Calculated properties

BaAlGaO4 (space group P63) by HSE06 → cell volume per atom 15.4 Å³ per atom
Ag4Si2Te5Se (space group Cm) by PBEsol → cell volume per atom 28.5 Å³ per atom